Computed values

La2AsSe (space group I41/amd), (001) surface, 6.1 Å film
functional: rev-vdW-DF2
DOS within ~0.2 eV of EF: 0.410 states/eV per atom

V5Cu (space group Cmmm), (010) surface, 12.0 Å film
functional: MACE-MPA-0 (machine-learned potential)
specific surface energy: 2.62 J m-2

YHOSe(110) slab (space group P21/m), 12.5 Å film
functional: r²SCAN+D3(BJ)
calculated Eg: 2.33 eV

VW3Ir4 (space group Imm2)
functional: HSE06 hybrid DFT
DOS within ~0.4 eV of EF: 0.469 states/eV per atom

KIrS2, (11-20)-oriented slab, about 11 Å thick (on the ordered crystal's own axes), with Ag for the outermost K
functional: HSE06 hybrid DFT
calculated Eg: 1.40 eV

Cu3Au-type PtCu3, lithium-for-copper substitution, 1 in 24
functional: DFT (PBEsol)
substitution energy E_sub: -0.50 eV

YAgOSe(11-20) slab (space group R-3m), 3.9 Å film
functional: HISS
calculated Eg: 2.66 eV

TiV2Mn(100) slab (space group Immm), 7.3 Å film
functional: DFT-LDA
remark: doubtful: it includes the strain energy of another functional's geometry
specific surface energy: 3.04 J m-2

Zn3MoN4 (space group Pmn21), Hg substituting for Zn (site 2 of 2), 1 in 12
functional: r2SCAN meta-GGA
cell length a: 6.527 Å
cell length b: 5.667 Å
unit-cell parameter c: 5.352 Å
⟨d⟩ from the doped site to its 4 NNs: 2.254 Å
change in average atomic volume: 2.293 %

Ta6Ru7(10-11) slab (space group R-3m), 8.7 Å film
functional: PET-MAD-S 1.6 (machine-learned potential)
specific surface energy: 2.91 J m-2

Sr2CoWO6(100) slab (space group I4/m), 11.0 Å film
functional: MACE-MPA-0 (machine-learned potential)
remark: not the ground state
specific surface energy: 1.01 J m-2

Ni2CuAl4 (space group Amm2)
functional: DFT-LDA
remark: doubtful: it includes the strain energy of another functional's geometry
formation energy from the elements: -0.44 eV atom⁻¹

MgZn3Sn2O8 (space group C2/m), neutral vacant zinc site (6-fold site), 28-atom cell, from the pure elements
functional: r²SCAN+D3(BJ)-ATM
E_form: 6.27 eV

CsPbI3 (space group Cmcm), neutral iodine-on-lead antisite defect, 30-atom cell, from the pure elements
functional: MACE-MPA-0+D3(BJ) (machine-learned potential)
remark: doubtful: the cell, or its vacuum, may be too small for this result
E_form: 2.48 eV

Nb2NiGe2(100) slab (space group C2/m), 12.8 Å film
functional: HSE12s
calculated Eg: 0.00 eV

Cd2ZnTe3(100) slab (space group C2), 20.2 Å film
functional: HISS+SOC
calculated lowest direct bandgap: 2.014 eV

Sc5SbSe4 (space group C2/m), S substituting for Se (site 1 of 2), 1 in 12
functional: r2SCAN meta-GGA
cell length a: 6.794 Å
cell length b: 19.57 Å
unit-cell parameter c: 3.908 Å
⟨d⟩ from the doped site to its 6 NNs: 2.589 Å
change in average atomic volume: -0.713 %

La3SbO7 (space group Cmcm), neutral hydrogen interstitial defect, 44-atom cell
functional: r2SCAN meta-GGA
remark: doubtful: the cell isn't fully relaxed
net spin magnetisation per cell: 1 μB
maximum spin magnetic moment on a single atom: 0.165 μB

Ca3Mg2Al(110) slab (space group P4/mmm), 8.1 Å film
functional: PET-MAD-S 1.6 (machine-learned potential)
specific surface energy: 0.68 J m-2

sudovikovite (PtSe2), yttrium-for-platinum substitution, 1 in 9
functional: rVV10
remark: doubtful
substitution energy E_sub: -2.11 eV

Sr2O5I(001) slab (space group C2), 11.3 Å film
functional: MACE-MPA-0 (machine-learned potential)
specific surface energy: 0.55 J m-2

CsZnBr3(001) slab (space group C2/m), 5.8 Å film
functional: DFT (PBEsol)
EA: 2.22 eV

Ca2Al2O5 (space group Ima2), Ta substituting for Al (4-fold site), 1 in 8
functional: DFT (PBEsol)
substitution energy E_sub: 3.68 eV

Cs2SnCl6(10-10) slab (space group P-3m1), 18.7 Å film
functional: HISS
calculated Eg: 4.85 eV
experimental value: bulk Cs2SnCl6 (vacancy-ordered double perovskite, Fm-3m): band gap 3.9 eV